crystal & system & theory & remark & result \\
\hline
solution-phase equilibrium [Sn(C$_{3}$H$_{3}$O$_{4}$)(H$_{2}$O)$_{3}$]⁺ ⇄ [Sn(C$_{3}$H$_{2}$O$_{4}$)(H$_{2}$O)$_{2}$] + H⁺ + H$_{2}$O (solvent: water) & ligand, in any protonation state: malonate & ωB97M-V/SMD//B3LYP-D4 with 12 explicit outer waters plus a DLPNO-CCSD(T) correction found without them & the same calculation in ωB97M-V/SMD missed its lab check; the method's mean absolute error on like measurements is 1.9 log units & −log₁₀ K$_{a}$ (T = 25 °C) 0.9 \\
[Cd(C$_{6}$H$_{4}$O$_{2}$)(H$_{2}$O)$_{3}$] = [Cd(C$_{6}$H$_{4}$O$_{2}$)(OH)(H$_{2}$O)$_{2}$]⁻ + H⁺ in aqueous solution & ligand, in any protonation state: catecholate & PBE0-D3(BJ)/SMD//B3LYP-D4 with 12 explicit outer waters & the same calculation in ωB97M-V/SMD missed its lab check; the method's mean absolute error on like measurements is 2.2 log units & −log₁₀ K$_{a}$ (T = 25 °C) 9.4 \\
the aqueous equilibrium [Ce(C6H6O7)(H2O)5]²⁺ ⇌ [Ce(C6H5O7)(H2O)5]⁺ + H⁺ & ligand, in any protonation state: citrate & LC-ωPBE-D3(BJ)/SMD//B3LYP-D4 with no outer waters and a literature proton hydration energy & the same calculation in ωB97M-V/SMD missed its lab check; the method's mean absolute error on like measurements is 4.1 log units & −log₁₀ K$_{a}$ (T = 25 °C) 0.4 \\
the aqueous equilibrium [Fe(C3H2O4)(H2O)4] ⇌ [Fe(C3H2O4)(OH)(H2O)2]⁻ + H2O + H⁺ & ligand, in any protonation state: malonate & ωB97M-V/C-PCM//B3LYP-D4 with no outer waters and a literature proton hydration energy & the same calculation in ωB97M-V/SMD missed its lab check & −log₁₀ K$_{a}$ (T = 25 °C) 8.8 \\
loss of H⁺ and H$_{2}$O from the neutral complex [GaF$_{3}$(H$_{2}$O)$_{3}$] to form [GaF$_{3}$(OH)(H$_{2}$O)]⁻ in water & - & LC-ωPBE-D3(BJ)/SMD//B3LYP-D4 with no outer waters and a literature proton hydration energy & the same calculation in ωB97M-V/SMD missed its lab check; the method's mean absolute error on like measurements is 4.1 log units & −log₁₀ K$_{a}$ (T = 25 °C) 3.5 \\
[Mg(SO$_{4}$)(H$_{2}$O)$_{5}$] = [Mg(SO$_{4}$)(OH)(H$_{2}$O)$_{4}$]⁻ + H⁺ in aqueous solution & ligand, in any protonation state: sulfate & ωB97M-V/C-PCM//B3LYP-D4 with no outer waters and a literature proton hydration energy & the same calculation in ωB97M-V/SMD missed its lab check & −log₁₀ K$_{a}$ (T = 25 °C) 13.3 \\
aqueous-phase conversion of [AsO$_{2}$(H$_{3}$SiO$_{4}$)(OH)]⁻ to [AsO$_{3}$(H$_{3}$SiO$_{4}$)]²⁻ with release of H⁺ & ligand, in any protonation state: silicate & ωB97M-V/SMD//B3LYP-D4 with no outer waters and a literature proton hydration energy & this method missed its lab check; the method's mean absolute error on like measurements is 4.1 log units & −log₁₀ K$_{a}$ (T = 25 °C) 10.7; Δ$_{r}$G⦵(25 °C) 61.3 kJ/mol \\
the aqueous equilibrium [Au(C2H3N3)(H2O)3]³⁺ ⇌ [Au(C2H3N3)(OH)(H2O)2]²⁺ + H⁺ & ligand, in any protonation state: 1,2,4-triazole & ωB97M-V/SMD//B3LYP-D4 with 12 explicit outer waters & this method missed its lab check; the method's mean absolute error on like measurements is 1.6 log units & −log₁₀ K$_{a}$ (T = 25 °C) -2.7; Δ$_{r}$G⦵(25 °C) -15.3 kJ/mol \\
reaction [Ca(C$_{4}$H$_{5}$O$_{6}$)(H$_{2}$O)$_{7}$]⁺ ⇌ [Ca(C$_{4}$H$_{4}$O$_{6}$)(H$_{2}$O)$_{5}$] + 2 H$_{2}$O + H⁺ in aqueous solution & ligand, in any protonation state: L-tartrate & ωB97M-V/SMD//B3LYP-D4 with no outer waters and a literature proton hydration energy & this method missed its lab check; the method's mean absolute error on like measurements is 4.1 log units & −log₁₀ K$_{a}$ (T = 25 °C) -1.4; Δ$_{r}$G⦵(25 °C) -8.0 kJ/mol \\
aqueous equilibrium [Zn(C10H12N2O8)]²⁻ + H2O ⇌ [Zn(C10H12N2O8)(OH)]³⁻ + H⁺ & ligand, in any protonation state: ethylenediaminetetraacetate & LC-ωPBE-D3(BJ)/SMD//B3LYP-D4 with no outer waters and a literature proton hydration energy & the same calculation in ωB97M-V/SMD missed its lab check; the method's mean absolute error on like measurements is 4.1 log units & −log₁₀ K$_{a}$ (T = 25 °C) 22.1 \\
dissociation of [Ce(C$_{6}$H$_{5}$O$_{7}$)(H$_{2}$O)$_{5}$]⁺ into [Ce(C$_{6}$H$_{5}$O$_{7}$)(OH)(H$_{2}$O)$_{4}$] and H⁺ in aqueous solution & ligand, in any protonation state: citrate & PBE0-D3(BJ)/SMD//B3LYP-D4 with no outer waters and a literature proton hydration energy & the same calculation in ωB97M-V/SMD missed its lab check; the method's mean absolute error on like measurements is 4.1 log units & −log₁₀ K$_{a}$ (T = 25 °C) 4.0 \\
the aqueous equilibrium [Au(C2H7NO)(H2O)]⁺ ⇌ [Au(C2H7NO)(OH)] + H⁺ & ligand, in any protonation state: ethanolamine & ωB97M-V/SMD//B3LYP-D4 with 12 explicit outer waters & this method missed its lab check; the method's mean absolute error on like measurements is 1.6 log units & −log₁₀ K$_{a}$ (T = 25 °C) 5.0; Δ$_{r}$G⦵(25 °C) 28.4 kJ/mol \\